When Sr2AuAsO6 (C2/m) is calculated with HSEsol, the calculated band gap is 3.13 eV.
We ran HSE12 on RuNb2Cr2N5 (Imm2) and found that its calculated band gap is 0.00 eV.
When Sb5BP6 (C2/m) (lattice fixed to that of In5BP6) is calculated with AM05, the calculated band gap is 0.00 eV.
We ran HSE on Mg2ZrTiO6 (R3) and found that its calculated band gap is 5.34 eV.